DFT results

PBE predicts that monoclinic Be2Zn6S6TeSe (space group #6) (remark: doubtful: it includes the strain energy of another functional's geometry) has an energy of mixing from BeZn3S3Se and BeZn3S3Te in the R3m structure of 2.410 meV/atom.